At the DFT-r2SCAN level, V4GaSn (P4/mmm) shows a CIE L* of 79, a CIELAB a* of -1, a b* of -1 and a chroma C* of 2.